Task: estimate the r2SCAN+rVV10 result for the reaction Si-O + CH3OH → Si-OCH3 + H-O of one molecule with one Si-O bond in amorphous SiOCN (hydrogen content 11 at.%, cell composition Si40O40N18C10H14) (at one 1.63 Å bond picked for a low transition state, with the attacked Si bonded to 4 O, and the leaving O to 2 Si at an angle of 144° to the bond) (remark: not checked against measurements; the glass is a bond-switching model).
Answer: reactant complex energy with respect to the isolated molecule and the empty glass -0.81 eV

Task: estimate the HSE06 result for Sb substituting for Si (Sb_Si) in orthorhombic disilicon dinitride oxide (space group #36) (net spin 0 μB at charge +1 and 1 μB at charge 0) (remark: other motions may carry the capture; such barriers missed their lab check, and real ones can be far lower).
Answer: Marcus activation energy for electron capture by the defect in charge state +1 0.42 eV